1. Cr₅Mn in Cmmm, No. 65: r2SCAN closest Cr–Cr contact distance 2.58 angstrom, Cr–Mn nearest-neighbor distance 2.59 angstrom
2. Ca₆Bi₂P in P2₁/c, No. 14: r²SCAN+rVV10 E_f -0.9 eV/atom
3. Sr₄Au₂N in I4/mmm, No. 139: r2SCAN small-sphere absorption in water over the 400–700 nm range 34 μm²/μm³, small-sphere absorption in water over the 700–1350 nm range 12 μm²/μm³
4. TlAg₆F₁₂ in R3̄, No. 148: r2SCAN shear modulus G 12.3 GPa, Young modulus 34.6 GPa, Poisson's ratio σ 0.41, volumetric mass density 6.24 g/cm³, bulk modulus 64.2 GPa, A^U 0.26
5. EuCuScSeS₂ in Cmcm, No. 63: r2SCAN electron effective mass for density of states calculations 1.4 m_e, effective DOS Nc (T = 300 K) 4.1e+19 cm⁻³, gap to the next-higher conduction band in the same spin channel 0.13 eV, exchange splitting between the conduction band minima of the two spin channels 0.01 eV, hole mass 30 m_e, hole density-of-states effective mass 13 m_e
6. RbPuGe₂Cl₈ in P1̄, No. 2: r²SCAN+rVV10 calculated direct band gap 1.07 eV, calculated Eg (with SOC) 0.91 eV
7. Bi25O38 in P1: r2SCAN K/G 1.44, longitudinal sound velocity 2.98 km s⁻¹, shear sound velocity 1.79 km s⁻¹, Debye velocity 1.98 km s⁻¹, Debye temperature 227 K, minimum phonon thermal conductivity 0.54 W/m·K
8. CsEuS2 in R-3m: r²SCAN+rVV10 wavelength at the reflectance minimum 600 nm, reflectance at the dip minimum 12 %
9. K2CaZnBi2 in Ibam: r²SCAN+rVV10 Zn–Bi nearest-neighbor distance 2.90 angstrom, Ca–Bi nearest-neighbor distance 3.14 angstrom, K–Bi nearest-neighbor distance 3.46 angstrom
10. DyPt₂Ge₂ in P4/nmm, No. 129: r2SCAN reflectance at 450 nm 39 %, reflectance at 550 nm 46 %, reflectance at 633 nm 56 %, reflectance at 650 nm 56 %
11. BaCaAsI in R3m, No. 160: r²SCAN+rVV10 energy separation between the two highest valence bands 0.00 eV
12. La2SbN in Pnma: r²SCAN+rVV10 electron effective mass for density of states calculations 1.2 m_e, effective DOS Nc (T = 300 K) 3.3e+19 cm⁻³, energy distance from the lowest conduction band to the next 0.00 eV, hole mass 0.26 m_e, hole density-of-states effective mass 0.61 m_e, effective density of states in the valence band at 300 K 1.2e+19 cm⁻³
13. W2Mo3Si3 in Ibam: r2SCAN reflectance at 450 nm 56 %, reflectance at 550 nm 53 %, reflectance at 633 nm 55 %, reflectance at 650 nm 56 %
14. CaPt(BO₃)₂ in R3̄, No. 148: r2SCAN electron effective mass in the ab plane 2.4 m_e, electron mass parallel to the c-axis 3.5 m_e
15. Hf₄Mn₂In₅ in P2/m, No. 10: r2SCAN logarithmic volume derivative of the magnetic moment 1.32, bulk modulus 90.8 GPa
16. LaAgTe₂ in Amm2, No. 38: r²SCAN+rVV10 calculated Eg 0.4 eV